First-principles data

[r²SCAN] PtPdS4 [Fdd2]: density = 6.690 g/cm³, mean distance to the nearest neighbour = 2.164 Å, lattice constant a = 9.646 Å, lattice constant b = 11.33 Å, lattice constant c = 7.806 Å, mean distance from Pt to its 6 nearest neighbours = 2.507 Å
[SOGGA] Y5RuCu4 [P4/mmm]: density of states within about 0.2 eV of the Fermi level = 0.645 states/eV per atom
[r²SCAN] fcc Ir [Fm-3m], (311) surface, 3.5 Å film: work function = 5.22 eV [experiment: Ir (Fm-3m): work function 5.67 eV (one particular crystal face)]
[rev-vdW-DF2] InGaS3 [Cmc21], sheet, 2 layers: cleavage energy = 0.27 J/m2
[HSE06+D3(BJ)] TaGeTe4 [Cmc2_1], nanosheet, 2-layer-thick film: work function = 4.62 eV
[r²SCAN+D3(BJ)] SnHfGe2O8 [Imm2], (1 0 0) facet, 9.8 Å thin film: electron affinity = 5.77 eV
[r²SCAN+SOC] ZnAgSc4 [P4/mmm], (1 1 0) facet, 9.2 Å thin film: work function = 3.24 eV
[LDA] Ti4ZnGeC2 [P-6m2], (11-20) surface, 4.6 Å film: work function = 3.61 eV
[HSE06] BiYLa [P4/nmm], (1 0 0) facet, 4.6 Å thin film: work function = 2.97 eV
[PBEsol] InZn3Cu4La2 [P-4m2], neutral vacancy on the Cu sublattice (V_Cu) (site 3 of 3), supercell of 30 atoms: density of states within about 0.4 eV of the Fermi level = 0.672 states/eV per atom
[HSE06] PbN3Cl [P2_1/m], neutral vacancy on the N sublattice (V_N) (site 3 of 3), supercell size: 40 atoms, reference: pure elements: formation energy = -0.05 eV
[PET-MAD-S 1.6 (machine-learned potential)] Pb3SSeTe [P2_1/m]: volume = 35.2 Å³/atom